1. Sr2AsCl (R-3m), +1% biaxial strain in the (0001) plane: vdW-DF2 strain-induced change in total energy 1.061 meV/atom, average in-plane stress (tensile positive) 0.602 GPa
2. La-In compound La3In2 (Immm), -3.6% biaxial strain in the (010) plane: PET-OMAD-S (machine-learned potential) strain-induced change in total energy 17.39 meV/atom, average in-plane stress (tensile positive) -2.539 GPa
3. wurtzite zinc telluride, +3% biaxial strain in the (11-20) plane: r²SCAN strain-induced change in total energy 15.13 meV/atom, average in-plane stress (tensile positive) 2.756 GPa
4. LuSc3S4F4 (I4mm), +1.5% biaxial strain in the (110) plane: r²SCAN strain-induced change in total energy 3.719 meV/atom, average in-plane stress (tensile positive) 2.678 GPa
5. silver zinc tin telluride (Ag2ZnSnTe4) (I-4), +2.25% biaxial strain in the (001) plane: GGA-PBEsol strain-induced change in total energy 4.283 meV/atom, average in-plane stress (tensile positive) 0.968 GPa
6. ordered Hf0.75Zr0.25O2 (P-4m2), -1.5% biaxial strain in the (100) plane: DFT-LDA strain-induced change in total energy 5.644 meV/atom, average in-plane stress (tensile positive) -5.733 GPa
7. Ba2Y2O5 (C2/m), -4.5% uniaxial strain along [100]: GGA-PBEsol strain-induced change in total energy 13.33 meV/atom, uniaxial stress (+ tensile, − compressive) -5.560 GPa
8. WZ indium arsenide, +2% uniaxial strain along [11-20], other dimensions held: r²SCAN strain-induced change in total energy 3.400 meV/atom, uniaxial stress (+ tensile, − compressive) 1.848 GPa
9. kesterite-type Cu2ZnGeTe4, +2% uniaxial strain along [100], other dimensions held: GGA-PBEsol strain-induced change in total energy 2.525 meV/atom, uniaxial stress (+ tensile, − compressive) 1.513 GPa
10. Si3Ge2Sn (I-4m2), -2.4% uniaxial strain along [001]: DFT-LDA strain-induced change in total energy 3.760 meV/atom, uniaxial stress (+ tensile, − compressive) -2.128 GPa
11. Ni-Ga-Sn compound Ni2Ga2Sn (P-3m1), -1.5% biaxial strain in the (0001) plane: CHGNet 0.3.0 (machine-learned potential) strain-induced change in total energy 2.611 meV/atom, average in-plane stress (tensile positive) -1.536 GPa
12. GaAlAs2 (P3m1), +0.5% biaxial strain in the (0001) plane: r²SCAN strain-induced change in total energy 0.577 meV/atom, average in-plane stress (tensile positive) 0.863 GPa
13. AcRhH6 (R-3m), -2% biaxial strain in the (0001) plane: r2SCAN+D3(BJ)-ATM+SOC strain-induced change in total energy 3.816 meV/atom, average in-plane stress (tensile positive) -3.129 GPa
14. vulcanite copper monotelluride, +3% biaxial strain in the (001) plane: r2SCAN+D3(BJ) (remark: doubtful) strain-induced change in total energy 10.16 meV/atom
15. pyrite-type GeN2 (Pa-3), +1.5% biaxial strain in the (001) plane: AM05 strain-induced change in total energy 6.501 meV/atom, average in-plane stress (tensile positive) 8.170 GPa
16. RbSiH2 (C2), +2% biaxial strain in the (100) plane, other dimensions held: MS0 strain-induced change in total energy 1.245 meV/atom, average in-plane stress (tensile positive) 0.467 GPa
17. 3C-silicon carbide (F-43m), +3% biaxial strain in the (111) plane: r²SCAN strain-induced change in total energy 33.44 meV/atom, average in-plane stress (tensile positive) 16.26 GPa
18. 1T-SnSe2 (P-3m1), -1% uniaxial strain along [0001]: rev-vdW-DF2 strain-induced change in total energy 0.236 meV/atom, uniaxial stress (+ tensile, − compressive) -0.245 GPa
19. Ba2Cu2Cd2S5 (C2/m), +1% uniaxial strain along [001]: GGA-PBEsol strain-induced change in total energy 0.400 meV/atom, uniaxial stress (+ tensile, − compressive) 0.561 GPa
20. white tin (tin), +1.5% uniaxial strain along [110]: PET-OMat-S (machine-learned potential) strain-induced change in total energy 1.033 meV/atom, uniaxial stress (+ tensile, − compressive) 0.759 GPa
21. B7NP6 (I-4m2), -3.6% uniaxial strain along [001], other dimensions held: PET-MAD-S 1.6 (machine-learned potential) strain-induced change in total energy 16.80 meV/atom, uniaxial stress (+ tensile, − compressive) -13.85 GPa
22. zinc-blende CdSe (F-43m), -1.5% biaxial strain in the (111) plane: DFT-LDA strain-induced change in total energy 3.832 meV/atom, average in-plane stress (tensile positive) -1.435 GPa
23. B2NP (Pmc21), +3.6% biaxial strain in the (001) plane, other dimensions held: GGA-PBEsol strain-induced change in total energy 40.02 meV/atom, average in-plane stress (tensile positive) 19.37 GPa
24. Ga2SiSe (I-42d), +1% biaxial strain in the (100) plane: SevenNet-l3i5 (machine-learned potential) strain-induced change in total energy 1.035 meV/atom, average in-plane stress (tensile positive) 0.665 GPa